First-principles data

Compound  Symmetry  Theory  Result
Ca3SiN3H  C2/c, No. 15  DFT-r2SCAN  mean Bader basin volume V_Bader of Ca 13.1 Å3; mean Bader basin volume V_Bader of Si 3.3 Å3; mean Bader basin volume V_Bader of N 17.9 Å3; mean Bader basin volume V_Bader of H 14.8 Å3
BaZnFe6O11  R-3m, No. 166  r²SCAN+U  m*_DOS (electrons) 2.7 m_e; effective DOS N_c (T = 300 K) 1.1e+20 cm^-3; energy distance to the next-lowest conduction band with the same spin orientation 0.00 eV; energy distance to the bottom of the conduction band of opposite spin 0.43 eV; effective mass of a hole (m*_h) 4.6 m_e; DOS effective mass m*_DOS (holes) 3.6 m_e